{"formula": "BaY2Ni4Ga2", "sg": "C2/m", "xc": "r2SCAN", "hyperbolic window width [eV]": 0.00, "interband ε_2 averaged over 800–2500 nm": 35}
{"formula": "Y4Sc3", "sg": "C2/m", "xc": "r2SCAN", "volume [Å^3/atom]": 29.8}
{"formula": "Sc6PtAs2", "sg": "P-62m", "xc": "r2SCAN", "spectral reflectance R(λ) at 450 nm [%]": 34, "spectral reflectance R(λ) at 550 nm [%]": 37, "spectral reflectance R(λ) at 633 nm [%]": 51, "spectral reflectance R(λ) at 650 nm [%]": 52}
{"formula": "La5ZnPb3", "sg": "P63/mcm", "xc": "r2SCAN", "magnetic moment per atom [μB per atom]": 0.28}